Computed values

- reaction Al(CH3)3* → Al(CH3)2* + CH3* on Al-terminated θ-CuAl2(001) precovered with 1.6 hfac per nm², 1.83 nm² cell, hfac: hexafluoroacetylacetonate: rev-vdW-DF2 (remark: this method missed its lab check on clean surfaces' barriers; the barrier may be far too high, as the path may not begin at the reactant's lowest pose; the surface itself rearranges; the layer rearranges into a higher form than its reference, and a lower one may exist; the clean surface's cell may differ in width) energy of the transition state less that on the clean surface, both relative to the gas 0.20 eV
- hydroxylated monoclinic HfO2(001), with 7.6 bridging OH per nm², reaction O-H* + AlMe3 → O-AlMe2* + CH4 (first ligand exchange), 1.06 nm² supercell: transition-state theory on rev-vdW-DF2//r2SCAN+rVV10 (remark: r2SCAN+rVV10 missed its lab check on barriers) log10 of the rate constant of crossing the barrier in s⁻¹ (from the adsorbed state, 100 °C) 9.4, log10 of the rate constant of crossing the barrier in s⁻¹ (from the adsorbed state, 200 °C) 10.3, log10 of the rate constant of crossing the barrier in s⁻¹ (from the adsorbed state, 300 °C) 10.9, log10 of the rate constant of crossing the barrier in s⁻¹ (from the adsorbed state, 400 °C) 11.3
- F atom elimination from C$_{2}$HF$_{5}$ upon gas-phase electron capture to leave the CF$_{3}$CHF⁻ anion, parent molecule: pentafluoroethane: r2SCAN-D4//ωB97X-D3(BJ) (remark: not checked against measurements) thermochemical threshold energy at 0 K 3.58 eV
- RuCl adsorbed at the Ru/Si-terminated (110) face of CsCl-type RuSi: rev-vdW-DF2 net Bader charge on the adsorbate -0.83 e, work function change on adsorption (one adsorbate per 0.97 nm²) 0.57 eV, highest harmonic wavenumber of the adsorbate 394 cm-1
- α-alumina, Sb$_{Al}$ defect, charge -3, spin 1/2, about C1 symmetry, nucleus: O with 3 Al at 1.77 to 1.92 Å and 1 Sb at 2.12 Å, 2.12 Å from the atom with the most spin: r2SCAN on HSE06 geometries (remark: this charge is never the stable one; in a test radical the isotropic part was over 25% off the all-electron value) isotropic ¹⁷O hyperfine coupling a -25.6 MHz, axial ¹⁷O hyperfine coupling b (A∥ = a + 2b) -6.81 MHz
- elementary step TaI5* + AlCl3* → AlCl3I* + TaI4* on Al-terminated Al3Ta(110): optB88-vdW//rev-vdW-DF2 (remark: this method puts whole depositions too far uphill) reaction energy (each species adsorbed separately) -0.45 eV
- intermediate in the gas-phase exchange of ligands between WOF$_{4}$ and AlH(CH$_{3}$)$_{2}$ to give WH(O)F$_{3}$ and Al(CH$_{3}$)$_{2}$F, singlet, both breaking and forming bonds present: ωB97X-D3(BJ) (ωB97X-V for some structures) entropy at 298 K and 1 bar relative to the separated reactants -169.0 J/(mol K)
- cubic SnTa$_{3}$ (space group Pm$\bar{3}$n), crystal structure from r2SCAN: HSE06 + Boltzmann transport with a constant mean free path (remark: the same calculation in r2SCAN missed its lab check) ordinary weak-field Hall coefficient at 295 K (negative if electron-like) 3.92 ×10⁻¹⁰ m³/C